Crystal, Space group, Case, Theory, DOS within ~0.4 eV of EF [states/eV per atom]
Pt2Sn, I4/mmm, "nickel replacing platinum (Ni_Pt), 1 of 16 replaced", HSE06 hybrid DFT, 0.300
FeNb6Sn, Pm-3, -, DFT (PBEsol), 1.046